{"formula": "monoclinic La10N2O4Se7S", "sg": "Cm", "xc": "DFT-r2SCAN", "enthalpy of formation [eV/atom]": -2.76}
{"formula": "monoclinic Ca5ZnO6", "sg": "C2/m", "xc": "DFT-r2SCAN", "enthalpy of formation [eV/atom]": -2.90}